{"compound": "Ga dangling bond (backed by three N) with Si in place of the Ga near the interface of HfO2 on GaN(0001)", "system": "Ga-face GaN(0001)/HfO2, interface no. 1, 0.7 Å on the GaN side", "method": "r2SCAN meta-GGA", "remark": "one site in one model; not checked against measurements", "passivation reaction energy (negative if exothermic) exchanging atoms with Si and α-Ga (Fermi level at mid-gap of GaN) [eV]": -0.29}